Calculated properties

r²SCAN+rVV10 gives tetragonal P42/nmc ZrO2 with Ca substituting 3.12% of the cation sites and charge-compensating vacancies on 1.56% of the O sites (on a (111) polar-phase template at +2% epitaxial strain, in its own energetically favored orientation, one Zr31CaO63 quasirandom configuration) (remark: the tetragonal cell is distorted, and is tetragonal only on average) a mean Born effective charge of Ca of 2.53 e, a mean Born effective charge of Zr of 5.37 e and a mean Born effective charge of O of -2.68 e.
r²SCAN+rVV10 predicts that m-phase HfO2 (P21/c) containing calcium at 6.25% and molybdenum at 6.25% of all cations (cell and ions relaxed to zero stress, single Hf28Ca2Mo2O64 SQS cell) has a mean Born effective charge of Ca of 2.56 e, a mean Born effective charge of Hf of 5.19 e, a mean Born effective charge of Mo of 6.46 e and a mean Born effective charge of O of -2.55 e.